lanthanum triiodide (space group Cmcm), 2D sheet, N = 3 layers; TASK; CBM depth below vacuum: 3.3 eV
lithium orthoantimonate(010) surface (space group P2/c), film thickness 12.2 Å; rSCAN; CBM depth below vacuum: 4.3 eV